{"formula": "wurtzite GaN", "case": "point defect Ir_Ga, charge +1, spin 1/2, about Cs symmetry, nucleus: N with 3 Ga at 1.94 to 1.99 Å and 1 Ir at 1.99 Å, 1.99 Å from the atom with the most spin, mean of 2 alike", "xc": "r²SCAN on HSE06 geometries", "remark": "in a test radical the isotropic part was over 25% off the all-electron value", "isotropic ¹⁴N hyperfine coupling a [MHz]": 19.9, "axial ¹⁴N hyperfine coupling b (A∥ = a + 2b) [MHz]": 6.85}
{"formula": "wurtzite AlN", "sg": "P63mc", "case": "B on Al's site next to Y on Al's site, charge -1, spin 1/2, about Cs symmetry, nucleus: N with 1 B at 1.52 Å, 2 Al at 1.86 Å and 1 Y at 2.17 Å, 1.52 Å from the atom with the most spin", "xc": "PBEsol on HSE06 geometries", "isotropic ¹⁴N hyperfine coupling a [MHz]": 2.31, "axial ¹⁴N hyperfine coupling b (A∥ = a + 2b) [MHz]": 2.21, "net spin on the atom (in its Voronoi cell) [electrons]": 0.049}
{"formula": "beta-Si3N4", "sg": "P63/m", "case": "Hg on Si's site, charge +1, spin 3/2, about C1 symmetry, nucleus: N with 2 Si at 1.71 to 1.73 Å and 1 Hg at 2.06 Å, 3.45 Å from the atom with the most spin", "xc": "hybrid DFT (HSE06)", "remark": "the ground state is unsure", "isotropic ¹⁴N hyperfine coupling a [MHz]": 7.86, "axial ¹⁴N hyperfine coupling b (A∥ = a + 2b) [MHz]": 9.95, "quadrupole coupling eQVzz/h of ¹⁴N [MHz]": 3.57, "field-gradient asymmetry η": 0.12, "net spin on the atom (in its Voronoi cell) [electrons]": 0.658, "net s spin on the atom (in its PAW sphere) [electrons]": 0.017}
{"formula": "h-BN", "sg": "P63/mmc, hexagonal", "case": "B_N–Al_B, at the measured lattice, charge +3, spin 1/2, about Cs symmetry, nucleus: N with 3 B at 1.52 Å and 1 Al at 1.98 Å, 4.0 Å from the atom with the most spin", "xc": "DD-PBE0 on HSE06 geometries", "isotropic ¹⁴N hyperfine coupling a [MHz]": 10.1, "axial ¹⁴N hyperfine coupling b (A∥ = a + 2b) [MHz]": 1.08, "quadrupole coupling eQVzz/h of ¹⁴N [MHz]": 0.51, "net spin on the atom (in its Voronoi cell) [electrons]": 0.020}
{"formula": "sinoite (Si2N2O)", "case": "C_N–C_N, charge -1, spin 1/2, about C1 symmetry, nucleus: N with 3 Si at 1.71 to 1.75 Å, 5.53 Å from the atom with the most spin", "xc": "hybrid DFT (HSE06)", "isotropic ¹⁴N hyperfine coupling a [MHz]": 4.92, "axial ¹⁴N hyperfine coupling b (A∥ = a + 2b) [MHz]": 0.63, "quadrupole coupling eQVzz/h of ¹⁴N [MHz]": -2.24, "field-gradient asymmetry η": 0.09, "net spin on the atom (in its Voronoi cell) [electrons]": 0.012, "net s spin on the atom (in its PAW sphere) [electrons]": 0.002}